## Y2ScIn3N6 (space group C2)
HSEsol results
calculated bandgap: 2.29 eV

## ScCu4In3O8 (space group C2/m), under biaxial strain of -0.8% in the (001) plane
MACE-MPA-0 (machine-learned potential) results
average volume per atom: 14.0 A^3/atom

## NaYFe6O8 (space group R-3)
PBE+U results
average volume per atom: 12.1 A^3/atom

## ZrTa2NbN4 (space group Cmmm)
SevenNet-l3i5 (machine-learned potential) results
lowest optical phonon frequency at Γ (imaginary shown as negative): -145.0 1/cm

## LaLuTa2O8 (space group C2)
HSE06@PBE results
calculated lowest direct band-gap energy E_dir: 5.999 eV

## Ge2Sb2Te5 (space group P1), P1 configuration, 56% heteroatomic pairs
GGA-PBE results
theoretical density: 5.938 g/cc
average nearest-neighbor distance ⟨dNN⟩: 2.875 angstrom
unit cell dimension a: 7.514 angstrom
b-axis length: 7.546 angstrom
unit-cell edge length c: 11.39 angstrom
experimental value: Ge2Sb2Te5 (trigonal, P-3m1): density 6.441 g/cm³ (X-ray density)

## NiBi2HfO6 (space group R3)
MACE-MPA-0 (machine-learned potential) results
elastic stiffness constant C44: 49.92 GPa
Hill-averaged Poisson ratio: 0.305
longitudinal wave velocity of the polycrystalline aggregate: 4.368 km/s
transverse wave speed cT in a polycrystalline solid: 2.312 km/s
Debye temperature ΘD from the average sound velocity: 322.2 K

## Ge5C7 (space group Cm)
r²SCAN results
unit cell dimension a: 13.46 angstrom
b-axis length: 2.853 angstrom
unit-cell edge length c: 7.813 angstrom
theoretical density: 5.030 g/cc
average nearest-neighbor distance ⟨dNN⟩: 1.758 angstrom
conventional unit cell angle β: 100.4 deg

## PbSrTi2O6 (space group P4mm), -3% [110] uniaxial strain
PET-OMAD-S+D3(BJ) (machine-learned potential) results
remark: doubtful: it relaxed to a cell whose proportions differ from the given one's by over 8%
average volume per atom: 11.6 A^3/atom

## Ni3CuAl4 (space group P4/mmm), +3% [001] uniaxial strain
GGA-PBEsol results
average volume per atom: 12.1 A^3/atom

## Ga2SeS (space group P-6m2)
PET-OMat-S+D3(BJ) (machine-learned potential) results
modulus of rigidity (Hill average): 20.05 GPa
polycrystalline Young's modulus (Hill): 49.96 GPa
elastic stiffness constant C11: 103.0 GPa
elastic stiffness constant C12: 26.55 GPa
elastic stiffness constant C13: 9.14 GPa
elastic stiffness constant C33: 38.53 GPa

## Y2PdInSn4 (space group P4/mmm), +3% [110] uniaxial strain
r²SCAN results
average DOS within approximately ±0.2 eV of the Fermi level: 0.466 states/eV per atom

## O (space group P3221)
HSE06@PBE results
calculated lowest direct band-gap energy E_dir: 6.115 eV

## InGa3O6 (space group Cm), under biaxial strain of +3% in the (001) plane
SevenNet-0 (machine-learned potential) results
ΔE vs. the undeformed cell: 17.05 meV/atom
average in-plane normal stress (+ tensile, − compressive): 7.454 GPa

## Sr3Zr2SnO9 (space group P4/mmm), with the lattice vectors of Sr3Ti2SnO9
TPSS results
calculated bandgap: 3.78 eV

## Sn3Ge3N8 (space group C2)
r²SCAN results
remark: doubtful
calculated bandgap: 0.98 eV